First-principles data

GaHf4V3 [Pmmm, orthorhombic] by PBEsol -> volume 17.5 Å³/atom
AgBrMg2O6 [R3, rhombohedral] by SevenNet-l3i5 (machine-learned potential) -> volume 11.3 Å³/atom
C6Hf2Si3W [P3m1, trigonal] by PET-OMat-S (machine-learned potential) -> volume 12.8 Å³/atom
AgCu2 [Cmcm, orthorhombic] by MACE-MPA-0 (machine-learned potential) -> volume 14.1 Å³/atom
Co2LiSbSe4 [I-42m, tetragonal], -1% (001) biaxial strain by r2SCAN -> volume 22.1 Å³/atom
MoC (molybdenum monocarbide) [F-43m, cubic] by HSE06 -> volume 12.5 Å³/atom
AuCuInPd [Pmmm, orthorhombic] by r2SCAN -> volume 16.1 Å³/atom
Br4C6O6Ru2 [C2/m, monoclinic] by r2SCAN+D3(BJ) -> volume 19.3 Å³/atom
ordered In0.5Ga0.5As [Cmmm, orthorhombic] by PBEsol -> volume 20.2 Å³/atom
Ba3HfO9Sc2 [P-3m1, trigonal], -1% (0001) biaxial strain by PBEsol -> volume 14.2 Å³/atom
Ca2V2O6F [P1] by PBE+U -> volume 11.9 Å³/atom
GaMn2Zn5 [Pbam, orthorhombic] by r2SCAN -> volume 13.8 Å³/atom